* 2L WS₂ (3R, AbA/BcB), P⊥ = 0.5 GPa, sites bottom → top, anions uppercase: r²SCAN+rVV10 (remark: not checked against measurements) interlayer electron transfer (bottom to top) 1.93 ×10¹² cm⁻²